HfS2 (Fm-3m)
functional: DFT (PBEsol)
density: 6.899 g/cm³
mean distance to the nearest neighbour: 2.667 Å
lattice constant a: 6.158 Å
mean distance from the Hf site to its 8 nearest neighbours: 2.667 Å
observed: HfS2 (hexagonal, P-3m1): density 6.03 g/cm³ (theoretical density)

Cu₂CaPbSe₄ (P4/mmm, No. 123)
functional: DFT (PBE)
remark: without LO-TO splitting
top optical phonon: 208 cm⁻¹